Calculated properties

Cu3Au-type PtNi$_3$, neutral vacant Ni site, periodic cell with 32 atoms by DFT-r2SCAN -> DOS near E$_F$ (about ±0.4 eV) 1.149 states/eV per atom, spin polarisation near the Fermi level -71.11 %, total spin moment per cell 22.36 μB, maximum atom-resolved spin moment 0.991 μB
Zn$_3$SSe$_2$ (P3m1, No. 156), (11$\bar{2}$0) surface, 6.0-Å-thick slab by DFT-PBE -> surface energy per unit area 0.36 J m⁻²